elemental silicon (Si) in Fd-3m, ordered substitutional alloy with Ga occupying 1/16 of the Si sites, neutral Si15Ga cell of symmetry F-43m / r2SCAN / average cell edge a reduced to the host unit cell 5.456 Å / misfit volume per Ga solute atom with respect to the pure host 2.9 Å³
aluminium nitride (AlN) in P63mc, ordered substitutional alloy with Ga occupying 1/6 of the Al sites, wurtzite structure, neutral Al5GaN6 cell of symmetry P31m / PBEsol / average cell edge a reduced to the host unit cell 3.124 Å / c_avg (host-cell basis) 5.027 Å
gallium(III) nitride (GaN) in P63mc, ordered substitutional alloy with Al occupying 1/8 of the Ga sites, wurtzite structure, neutral Ga7AlN8 cell of symmetry P3m1 / PBEsol / average cell edge a reduced to the host unit cell 3.176 Å / c_avg (host-cell basis) 5.169 Å